Calculated properties

1. reaction of In(NH2)2F with NH3 to form In(NH2)3 and HF in the gas phase: collision-limit rate theory on PBE0-D3(BJ)//ωB97X-D3(BJ) (remark: the same calculation in ωB97M-V missed its lab check on rates; no saddle was found, and the real rate may be far lower) upper-bound log₁₀[k_∞(100 °C)/(cm³ molec⁻¹ s⁻¹)] -18.3, upper-bound log₁₀[k_∞(200 °C)/(cm³ molec⁻¹ s⁻¹)] -16.4, upper-bound log₁₀[k_∞(300 °C)/(cm³ molec⁻¹ s⁻¹)] -15.1, upper-bound log₁₀[k_∞(400 °C)/(cm³ molec⁻¹ s⁻¹)] -14.2